First-principles data

With r2SCAN meta-GGA, we obtain for La migration by the vacancy mechanism in Mo3Al in Pm-3n (on Mo's site, paired with a vacancy of Mo) a lanthanum Bader net charge in the minimum-energy state of 0.84 e, a local magnetic moment on La in the most stable configuration of 0 Bohr magnetons, a relaxation volume in the lowest-energy state of 6.6 Å3, a d_min(La-Al) in the lowest-energy configuration of 2.78 Å and a d_min(La-Mo) in the lowest-energy configuration of 2.90 Å.